With DD-r²SCANH with spin-orbit coupling, we obtain for Ca5Hf4O16Sr3 (space group C2) a lowest direct band-to-band transition energy minus band gap in DD-r2SCANH of 0.00 eV.

With DD-r²SCANH, we obtain for pure-silica chabazite (SiO2) (space group R-3m) a lowest direct band-to-band transition energy minus band gap in DD-r2SCANH of 0.01 eV.

Calculations on Sr3V2O8 (space group R-3m) with DD-r²SCANH with spin-orbit coupling yield a lowest direct band-to-band transition energy minus band gap in DD-r2SCANH of 0.20 eV.

With DD-r²SCANH with spin-orbit coupling, we obtain for HfOS (space group P213) a lowest direct band-to-band transition energy minus band gap in DD-r2SCANH of 0.81 eV.

With DD-r²SCANH with spin-orbit coupling, we obtain for MgO9P3Tl (space group P-6c2) a lowest direct band-to-band transition energy minus band gap in DD-r2SCANH of 0.18 eV.

With DD-r²SCANH with spin-orbit coupling, we obtain for BaBr2·2H2O (space group P4/nmm) a lowest direct band-to-band transition energy minus band gap in DD-r2SCANH of 0.01 eV.

Calculations on H2Mg7O8 (space group P-3m1) with DD-r²SCANH yield a lowest direct band-to-band transition energy minus band gap in DD-r2SCANH of 0.00 eV.

With DD-r²SCANH with spin-orbit coupling, we obtain for alpha-LiGaO2 (space group R-3m) a lowest direct band-to-band transition energy minus band gap in DD-r2SCANH of 0.20 eV.

Calculations on H2O4RbV (space group Fdd2) with DD-r²SCANH with spin-orbit coupling yield a lowest direct band-to-band transition energy minus band gap in DD-r2SCANH of 0.00 eV.

Calculations on double perovskite InO6Sr2Ta with DD-r²SCANH with spin-orbit coupling yield a lowest direct band-to-band transition energy minus band gap in DD-r2SCANH of 0.11 eV.

With DD-r²SCANH with spin-orbit coupling, we obtain for Ag5Ga5S4Te6 (space group C222) a lowest direct band-to-band transition energy minus band gap in DD-r2SCANH of 0.00 eV.

With DD-r²SCANH with spin-orbit coupling, we obtain for BrH2LaO2 (space group P21/m) a lowest direct band-to-band transition energy minus band gap in DD-r2SCANH of 0.00 eV.

With DD-r²SCANH with spin-orbit coupling, we obtain for YOBr (space group Pmmn) a lowest direct band-to-band transition energy minus band gap in DD-r2SCANH of 0.03 eV.

Calculations on BrCl6Pb2Tl (space group P21/m) with DD-r²SCANH with spin-orbit coupling yield a lowest direct band-to-band transition energy minus band gap in DD-r2SCANH of 0.00 eV.

With DD-r²SCANH with spin-orbit coupling, we obtain for Br4K2Sr (space group I-42d) a lowest direct band-to-band transition energy minus band gap in DD-r2SCANH of 0.00 eV.

With DD-r²SCANH with spin-orbit coupling, we obtain for CsH3Sr (space group Pm-3m) a lowest direct band-to-band transition energy minus band gap in DD-r2SCANH of 0.00 eV.

Calculations on Cs3Mo2NaO8 (space group P-3m1) with DD-r²SCANH with spin-orbit coupling yield a lowest direct band-to-band transition energy minus band gap in DD-r2SCANH of 0.03 eV.

Calculations on potassium aluminium molybdate (space group P-3m1) with DD-r²SCANH with spin-orbit coupling yield a lowest direct band-to-band transition energy minus band gap in DD-r2SCANH of 0.00 eV.

With DD-r²SCANH with spin-orbit coupling, we obtain for lithium indate (space group R-3m) a lowest direct band-to-band transition energy minus band gap in DD-r2SCANH of 0.12 eV.

Calculations on H2HfO6P2 (space group P-3m1) with DD-r²SCANH with spin-orbit coupling yield a lowest direct band-to-band transition energy minus band gap in DD-r2SCANH of 0.00 eV.

With DD-r²SCANH with spin-orbit coupling, we obtain for AsO25Ta9 (space group I-4) a lowest direct band-to-band transition energy minus band gap in DD-r2SCANH of 0.03 eV.

Calculations on GaH2O6P2Rb (space group P-3m1) with DD-r²SCANH with spin-orbit coupling yield a lowest direct band-to-band transition energy minus band gap in DD-r2SCANH of 0.00 eV.

Calculations on HgO9P3Y (space group P-6c2) with DD-r²SCANH with spin-orbit coupling yield a lowest direct band-to-band transition energy minus band gap in DD-r2SCANH of 0.11 eV.

Calculations on LiMo2Na3O8 (space group C2/c) with DD-r²SCANH with spin-orbit coupling yield a lowest direct band-to-band transition energy minus band gap in DD-r2SCANH of 0.00 eV.

With DD-r²SCANH with spin-orbit coupling, we obtain for BrCl2Rb3 (space group P4/mmm) a lowest direct band-to-band transition energy minus band gap in DD-r2SCANH of 0.00 eV.

With DD-r²SCANH with spin-orbit coupling, we obtain for CsO2Sc (space group P63/mmc) a lowest direct band-to-band transition energy minus band gap in DD-r2SCANH of 0.62 eV.

Calculations on BNaO4Si (space group I-4) with DD-r²SCANH yield a lowest direct band-to-band transition energy minus band gap in DD-r2SCANH of 0.05 eV.

Calculations on scheelite zirconium orthogermanate with DD-r²SCANH with spin-orbit coupling yield a lowest direct band-to-band transition energy minus band gap in DD-r2SCANH of 0.16 eV.

With DD-r²SCANH, we obtain for boron nitride (space group P3112) a lowest direct band-to-band transition energy minus band gap in DD-r2SCANH of 0.31 eV.

With DD-r²SCANH with spin-orbit coupling, we obtain for beta-bismuth(III) arsenate a lowest direct band-to-band transition energy minus band gap in DD-r2SCANH of 0.15 eV.

With DD-r²SCANH, we obtain for α-sodium aluminium hydride a lowest direct band-to-band transition energy minus band gap in DD-r2SCANH of 0.16 eV.

Calculations on As2O6Pb (space group P63/mcm) with DD-r²SCANH with spin-orbit coupling yield a lowest direct band-to-band transition energy minus band gap in DD-r2SCANH of 0.32 eV.